| compound | symmetry | functional | formation enthalpy [eV/atom] |
|---|---|---|---|
| AlGa2AsTe3 | #8 | DFT-HSE06 | -0.5 |
| GaCuBeSe3 | #8 | PBEsol+D3(BJ) | -0.5 |
| PdLaAs | #63 | DFT-r2SCAN | -1.4 |
| NiRh2Ge | #123 | PET-OMat-S (machine-learned potential) | -0.3 |
| Zr2TaSe6 | #164 | r²SCAN+D3(BJ) | -1.3 |
| HgZn2Se3 | #24 | MACE-MPA-0 (machine-learned potential) | -0.4 |
| NbTi2Se6 | #148 | rVV10 | -1.0 |
| SrAg2GaZn | Imm2 | DFT-r2SCAN | -0.3 |